- bare MgO(100), ordered monolayer of the amine C8H19N (R-NH2 → RNH2*, R = octyl), 4.55 molecules per nm², 2 per cell: rev-vdW-DF2 (remark: this kind of calculation missed its lab check) ML thickness (top atom of uncoated substrate to top atom of film, leaving out H) 10.3 angstrom
- clean Al(111), ordered monolayer of the thiol C12H23F3S (R-SH → RS* + ½ H2, R = 12,12,12-trifluorododecyl), packing density 3.63 molecules/nm², 1 per supercell: rev-vdW-DF2 (remark: this kind of calculation missed its lab check) ML thickness (top atom of uncoated substrate to top atom of film, leaving out H) 13.6 angstrom
- ZrO2(-111) (monoclinic, clean surface), ordered monolayer of the thiol C11H22S (R-SH → RS* + H*, R = undec-10-enyl, H* on a surface anion), packing density 2.25 molecules/nm², 1 per supercell: rev-vdW-DF2 (remark: this kind of calculation missed its lab check) ML thickness (top atom of uncoated substrate to top atom of film, leaving out H) 6.2 angstrom
- clean Ni(111), ordered monolayer of the sulfonic acid C8H18O3S (R-SO3H → RSO3* + ½ H2, R = octyl), packing density 3.85 molecules/nm², 1 per supercell: rev-vdW-DF2 (remark: this kind of calculation missed its lab check) ML thickness (top atom of uncoated substrate to top atom of film, leaving out H) 9.6 angstrom
- bare RuAl(110), ordered monolayer of the alkyne C12H5F17 (R-C≡CH → RCC* + ½ H2, R = 1H,1H,2H,2H-perfluorodecyl), 2.28 molecules per nm², 2 per cell: rev-vdW-DF2 (remark: this kind of calculation missed its lab check; r2SCAN+rVV10's magnetism here may be an artefact) ML thickness (top atom of uncoated substrate to top atom of film, leaving out H) 10.7 angstrom
- clean Ir(111), ordered monolayer of the thiol C6HF5S (R-SH → RS* + ½ H2, R = pentafluorophenyl), packing density 3.14 molecules/nm², 2 per supercell: rev-vdW-DF2 (remark: this kind of calculation missed its lab check; a ring has leant over, and binds through its carbons) ML thickness (top atom of uncoated substrate to top atom of film, leaving out H) 6.0 angstrom
- adsorbate-free RuO2(110), ordered monolayer of the alcohol C4H10O (R-OH → RO* + H*, R = butyl, H* on a surface anion), packing density 3.4 molecules/nm², 2 per supercell: rev-vdW-DF2 (remark: this kind of calculation missed its lab check; r2SCAN+rVV10's magnetism here may be an artefact; without spin, though the layer may be magnetic) ML thickness (top atom of uncoated substrate to top atom of film, leaving out H) 3.7 angstrom
- clean Re(0001), ordered monolayer of the thiol C8H18S (R-SH → RS* + ½ H2, R = octyl), packing density 3.81 molecules/nm², 1 per supercell: rev-vdW-DF2 (remark: this kind of calculation missed its lab check) ML thickness (top atom of uncoated substrate to top atom of film, leaving out H) 8.9 angstrom
- clean Ta(110), ordered monolayer of the sulfonic acid C18H38O3S (R-SO3H → RSO3* + ½ H2, R = octadecyl), packing density 3.72 molecules/nm², 2 per supercell: rev-vdW-DF2 (remark: this kind of calculation missed its lab check) ML thickness (top atom of uncoated substrate to top atom of film, leaving out H) 18.4 angstrom
- bare NiAl(110), ordered monolayer of C6H6O (R-OH → RO* + ½ H2, R = phenyl), 4.33 molecules per nm², 2 per cell: rev-vdW-DF2 (remark: this kind of calculation missed its lab check) ML thickness (top atom of uncoated substrate to top atom of film, leaving out H) 5.5 angstrom
- 4H-SiC(0001) surface with 1 ML OH (one per outermost Si atom), ordered monolayer of the aminosilane C16H37NSi (O-H* + R-SiMe2(NMe2) → O-SiMe2R* + HNMe2, R = dodecyl), packing density 3.05 molecules/nm², 1 per supercell: rev-vdW-DF2 (remark: this kind of calculation missed its lab check; on the hexagonally stacked one of this polytype's two terraces; the reference surface relaxed to a lower form) ML thickness (top atom of uncoated substrate to top atom of film, leaving out H) 12.3 angstrom
- Ge(111) surface whose outermost atoms are each bonded to one terminal H, ordered monolayer of the alkene C10H20 (Ge-H* + R-CH=CH2 → Ge-CH2CH2R*, R = octyl), packing density 4.81 molecules/nm², 2 per supercell: rev-vdW-DF2 (remark: this kind of calculation missed its lab check) ML thickness (top atom of uncoated substrate to top atom of film, leaving out H) 11.4 angstrom